We ran r²SCAN on tetragonal PtSi₂V₂(100) surface [P4/mbm] (12.4 Å thick layer) (remark: doubtful) and found that its magnetization M is 0.3 μ_B/atom.